Calculated properties

compound & space group & case & method & result \\
\hline
TlGaSeTe & - & two-dimensional crystal & HSE06@PBE & theoretical band gap 1.94 eV \\
Fe$_2$Pt$_3$Ni$_3$ & No. 99 & +2% biaxial strain in the (001) plane & EAM (force field) & mean atomic volume 12.2 Å3/atom \\